{"compound": "Zr3Pd3Al2", "space_group": "P63/mcm", "method": "r²SCAN", "occupation n_4d per Zr atom": 2.9, "centre of gravity of the occupied Zr 4d states with respect to the Fermi energy [eV]": -2.13, "occupation n_4d per Pd atom": 9.2, "centre of gravity of the occupied Pd 4d states with respect to the Fermi energy [eV]": -4.11, "occupation n_3p per Al atom": 2.4, "centre of gravity of the occupied Al 3p states with respect to the Fermi energy [eV]": -3.40}
{"compound": "Ta2TeSe3", "space_group": "P-6m2", "method": "r2SCAN+rVV10", "occupation n_4p per Se atom": 4.4, "centre of gravity of the occupied Se 4p states with respect to the Fermi energy [eV]": -3.20}